Calculated properties

[PBEsol] Pd₇Cu₅, thin (100)-oriented layer, approximately 7 Å in thickness, {10-10}-oriented with respect to the parent hexagonal axes: DOS near E_F (about ±0.2 eV) = 1.487 states/eV per atom